DFT results

| crystal | case | functional | remark | Ge 3d5/2 binding energy (referenced to the vacuum level of the adsorbate-free surface, calibrated to one measured line) [eV] | E$_B$(Ge 3d5/2) − E$_B$(substrate Ge 3d5/2) [eV] |
|---|---|---|---|---|---|
| Ge(100)-(2×1) slab with one OH at the same end of every dimer in a row and one H at the opposite end | surface Ge atom (bonded to H and 2 Ge, and to C of the adsorbate; 1.5 Å below the adsorbate-free surface's top heavy atom) beside reacted C2H4 (inserted into a surface Ge-Ge bond), at a coverage of 0.78/nm² | HSE06 ΔSCF on r²SCAN+rVV10 geometries | a 3p hole stands in for the 3d one; other products may be lower | 34.17 | 0.22 |